## O7 W1 Zn4 in F-43m, no. 216, -1% (111) biaxial strain
DFT-LDA results
remark: doubtful
energy relative to the unstrained cell: 1.978 meV/atom

## As2 Sb2 Zn4 Zr1 in P4/mmm, no. 123, -3% (001) biaxial strain
DFT (PBEsol) results
remark: doubtful
energy relative to the unstrained cell: 16.73 meV/atom

## InGaAlSb3 in P3m1, +1.5% uniaxial strain along [1-100]
HSE06 hybrid DFT results
remark: doubtful: it includes the strain energy of another functional's geometry
energy relative to the unstrained cell: 0.877 meV/atom

## epsilon-FeSi in P213, +1% biaxial strain in the (111) plane
DFT (PBEsol) results
energy relative to the unstrained cell: 3.223 meV/atom
mean in-plane stress, positive in tension: 4.876 GPa

## Mo6 Pb1 S4 Se4 in P-1, no. 2, +1% (001) biaxial strain, out-of-plane dimension fixed
DFT (PBE) results
energy relative to the unstrained cell: 1.184 meV/atom
mean in-plane stress, positive in tension: 1.325 GPa

## Co1 Cu1 Ti2 in P4/mmm, no. 123, +1% (100) biaxial strain
SevenNet-0 (machine-learned potential) results
energy relative to the unstrained cell: 0.004 meV/atom
mean in-plane stress, positive in tension: -0.055 GPa

## ordered W0.5Mo0.5S2 in P-6m2, no. 187, +2% (0001) biaxial strain
rev-vdW-DF2 results
energy relative to the unstrained cell: 12.60 meV/atom
mean in-plane stress, positive in tension: 5.372 GPa

## ordered Ga1.5Al0.5O3 in R3, no. 146, +2% (0001) biaxial strain, out-of-plane dimension fixed
MACE-MPA-0 (machine-learned potential) results
energy relative to the unstrained cell: 12.38 meV/atom
mean in-plane stress, positive in tension: 9.781 GPa

## CuPt-ordered InGaSb2 in R3m, +2.4% uniaxial strain along [0001]
DFT (PBE) results
energy relative to the unstrained cell: 4.171 meV/atom
uniaxial stress, positive in tension: 1.714 GPa

## HfZrCl8 in P2, +0.5% biaxial strain in the (001) plane
optB88-vdW results
energy relative to the unstrained cell: 0.181 meV/atom
mean in-plane stress, positive in tension: 0.212 GPa

## β-quartz silicon dioxide, +3% (0001) biaxial strain, out-of-plane dimension fixed
DFT (PBE) results
remark: doubtful
energy relative to the unstrained cell: 20.86 meV/atom

## Al2AsSb in P3m1, +4.5% uniaxial strain along [1-100]
WC results
energy relative to the unstrained cell: 14.07 meV/atom
uniaxial stress, positive in tension: 3.803 GPa

## Ni1 Te4 V1 in P2_1/m, no. 11, uniaxial strain ∥ [010]: -1.2%
MACE-MPA-0 (machine-learned potential) results
energy relative to the unstrained cell: 0.357 meV/atom
uniaxial stress, positive in tension: -0.377 GPa

## Cu2O in Pn-3m, +4.5% shear strain between [001] and [110]
DFT (PBE) results
energy relative to the unstrained cell: 0.642 meV/atom
shear stress: 0.341 GPa

## B2 Co1 Fe1 in Pmn2_1, no. 31, +1.2% shear deformation between [001] and [100]
MACE-MPA-0 (machine-learned potential) results
energy relative to the unstrained cell: 0.736 meV/atom
shear stress: 2.547 GPa

## Ge1 N4 Si2 in P2_1/m, no. 11, +2% (001) biaxial strain, out-of-plane dimension fixed
DFT (PBE) results
energy relative to the unstrained cell: 13.44 meV/atom
mean in-plane stress, positive in tension: 9.257 GPa

## MgZnO2 in P3m1, +1% biaxial strain in the (0001) plane
DFT (PBE) results
energy relative to the unstrained cell: 1.565 meV/atom
mean in-plane stress, positive in tension: 1.935 GPa

## ordered PbS0.5Se0.5 in P4/mmm, no. 123, uniaxial strain ∥ [001]: +1%
DFT (PBE) results
energy relative to the unstrained cell: 0.952 meV/atom
uniaxial stress, positive in tension: 1.079 GPa

## Al1 Ga1 In1 P3 in P3m1, no. 156, -2% (0001) biaxial strain
DFT (PBE) results
energy relative to the unstrained cell: 9.236 meV/atom
mean in-plane stress, positive in tension: -3.358 GPa

## wurtzite Si0.5Ge0.5, uniaxial strain ∥ [1-100]: +2%
PW91 results
energy relative to the unstrained cell: 3.900 meV/atom
uniaxial stress, positive in tension: 2.823 GPa

## Sn2GeSiO8 in P2/m, -2% biaxial strain in the (001) plane
r²SCAN+D3(BJ) results
energy relative to the unstrained cell: 9.132 meV/atom
mean in-plane stress, positive in tension: -7.133 GPa

## N3 Ta1 W2 in P-6m2, no. 187, +2% axial strain along [0001] at fixed cross-section
CHGNet 0.3.0 (machine-learned potential) results
energy relative to the unstrained cell: 7.926 meV/atom
uniaxial stress, positive in tension: 10.95 GPa

## ordered Hf0.5Zr0.5Mo2N3 in R3, no. 146, +0.8% (0001) biaxial strain
PET-OMat-S (machine-learned potential) results
energy relative to the unstrained cell: 1.853 meV/atom
mean in-plane stress, positive in tension: 3.400 GPa

## Ga2 Th1 in I4_1/amd, no. 141, +0.8% (001) biaxial strain
r2SCAN meta-GGA results
energy relative to the unstrained cell: 1.800 meV/atom
mean in-plane stress, positive in tension: 1.600 GPa